First-principles data

AlN(0001) with 0.75 F per top-layer Al atom, surface Al atom (bonded to 3 N, and to C of the adsorbate; 1.8 Å below the adsorbate-free surface's top heavy atom; one of 2 alike) beside intact adsorbed SiMe3Cl, areal coverage of 1.00 per square nanometer by PBEsol ΔSCF on r²SCAN+rVV10 geometries (remark: its lab check passed, but had no case like this; the slab has an unscreened polarization field; the slab's own field lowers the top's lines by roughly 0.55 eV against the substrate's; its calibration, in a metal, may not carry over; at best metastable, as a reacted form is lower; a bond of the surface opens) → Al 2p3/2 BE (vs. E_vac of the adsorbate-free surface, one-point calibration to experiment) 80.51 eV
clean Al(111), surface Al atom (bonded to 9 Al, and to Pt of the adsorbate; 0.2 Å above the adsorbate-free surface's top heavy atom) beside reacted Pt(MeCp)Me3 (split into C3H9Pt (on Al) and C6H7 (on Al)), areal coverage of 0.91 per square nanometer by PBEsol ΔSCF on r²SCAN+rVV10 geometries (remark: its lab check passed, but had no case like this; other products may be lower) → BE(Al 2p3/2) relative to the Fermi edge with single-line experimental calibration 73.11 eV, Al 2p3/2 chemical shift referenced to the substrate's own Al 2p3/2 line 0.46 eV
GaAs(110) fully covered with Ga-OH and As-H groups (one OH per top Ga, one H per top As), Al atom (in C2H6Al; bonded to 2 C, and to 2 O of the surface) of the adsorbed product of the step O-H* + AlMe3 → O-AlMe2* + CH4, areal coverage of 0.74 per square nanometer by HSE06 ΔSCF on r²SCAN+rVV10 geometries (remark: its lab check passed, but had no case like this; the surface is metastable, as it has a lower form; its calibration, in a metal, may not carry over; the product may have lower forms) → Al 2p3/2 BE (vs. E_vac of the adsorbate-free surface, one-point calibration to experiment) 77.08 eV
hydroxylated (-111) face of monoclinic-phase HfO₂ bearing 2.3 terminal and 2.3 bridging OH groups per square nanometer, Al atom (in C2H6Al; bonded to 2 C, and to 2 O of the surface) of the adsorbed product of the step O-H* + AlMe3 → O-AlMe2* + CH4, areal coverage of 0.76 per square nanometer by r²SCAN ΔSCF on r²SCAN+rVV10 geometries (remark: its lab check passed, but had no case like this; its calibration, in a metal, may not carry over; the product may have lower forms) → Al 2p3/2 BE (vs. E_vac of the adsorbate-free surface, one-point calibration to experiment) 78.08 eV
hydroxylated (0001) surface of α-Al₂O₃ with OH coverages of 5.1 nm⁻² (terminal) and 5.1 nm⁻² (bridging), surface Al atom (bonded to 4 O, and to O of the adsorbate; 1.6 Å below the adsorbate-free surface's top heavy atom) beside intact adsorbed acetic acid, areal coverage of 0.73 per square nanometer by HSE06 ΔSCF on r²SCAN+rVV10 geometries (remark: its calibration, in a metal, may not carry over; a bond of the surface opens) → Al 2p3/2 BE (vs. E_vac of the adsorbate-free surface, one-point calibration to experiment) 80.53 eV
amorphous InGaZnO4 with 6.9 OH per nm², Al atom (in AlCl; bonded to Cl, and to 3 O of the surface) of the adsorbed product of the step O-H* + O-AlCl2* → (O)2AlCl* + HCl (earlier: AlCl3 monomer binds at O-H and loses Cl as HCl), coverage 0.86 per nm² by PBEsol ΔSCF on r²SCAN+rVV10 geometries (remark: its lab check passed, but had no case like this; one small patch, and a learned potential made the glass; the surface is metastable, as it has a lower form; its calibration, in a metal, may not carry over; the product may have lower forms) → Al 2p3/2 BE (vs. E_vac of the adsorbate-free surface, one-point calibration to experiment) 78.24 eV
clean RuAl(110), surface Al atom (bonded to 6 Ru and 4 Al, and to Mg of the adsorbate; 0.1 Å below the adsorbate-free surface's top heavy atom; one of 2 alike) beside intact adsorbed MgCp2, areal coverage of 1.00 per square nanometer by RPBE ΔSCF on r²SCAN+rVV10 geometries (remark: its lab check passed, but had no case like this; partly dissociated, with a bond stretched by over 18%; its calibration, in a metal, may not carry over; at best metastable, as a reacted form is lower) → BE(Al 2p3/2) relative to the Fermi edge with single-line experimental calibration 71.95 eV
α-quartz SiO₂(10-10) surface with vicinal silanols at 7.6 per square nanometre, Al atom (bonded to 3 C, and to O of the surface) of intact adsorbed AlMe3, areal coverage of 0.76 per square nanometer by PBEsol ΔSCF on r²SCAN+rVV10 geometries (remark: its lab check passed, but had no case like this; its calibration, in a metal, may not carry over) → Al 2p3/2 BE (vs. E_vac of the adsorbate-free surface, one-point calibration to experiment) 77.90 eV